Formula; Space group; Method; Result
La(SH)₂Br; P2₁/m; r2SCAN; "ratio of bulk to shear moduli (K/G) 1.94; compressional wave velocity 3.68 km s⁻¹; speed of sound (transverse waves) 2.04 km s⁻¹; Debye-averaged speed of sound 2.27 km s⁻¹; Debye temperature θD 246 K; minimum lattice thermal conductivity 0.57 W/mK"
ZnInF₃; Cmcm; r2SCAN+rVV10 shifted to the HSE06 gap; "index of refraction along a at a wavelength of 589 nm 0.14; refractive index at 589 nm for light polarized along b 1.88; refractive index n in the crystallographic c direction at λ = 589 nm 1.89"
Ti₅Pt₄Ga; P4/mmm; r2SCAN; E_f -0.90 eV/atom
C₆H₈MnN₂O₄S; Cmcm; r2SCAN+rVV10; E_f -0.57 eV/atom
Ba₄Mg₃In₂; C2/m; r2SCAN; "net magnetization 0.017 T; spin polarization at the Fermi level -3 %"
HgMn₄Br₈; R3̄m; HSE06; largest unsigned sphere-projected magnetic moment among manganese sites 4.57 μ_B
Ta3TeI7; P3m1; r2SCAN+rVV10; "distance to the convex hull 0.0 meV per atom; atomization energy per atom 3.98 eV/atom; ρ 7.35 g cm⁻³; formation energy with SOC -0.537 eV/atom"
SrCaSe₂; P4/nmm; r2SCAN+rVV10; atomic volume 28.2 Å³ per atom
CeRhSi; Pnma; r2SCAN; "shortest Rh–Si distance 2.43 Å; shortest Ce–Rh distance 2.99 Å"
C₄H₁₄Br₂N₂NiO₆; P2₁/c; r2SCAN+U+rVV10; E_f -0.76 eV/atom
Ca₂Ni₆BP; R3̄m; r2SCAN; "absorption cross section per unit volume of a small sphere in water from 400 to 700 nm 25 μm²/μm³; absorption cross section per unit volume of a small sphere in water from 700 to 1350 nm 5.7 μm²/μm³"
FeNi₅Rh₄; C2/m; r2SCAN; magnetic moment 1.06 Bohr magnetons per atom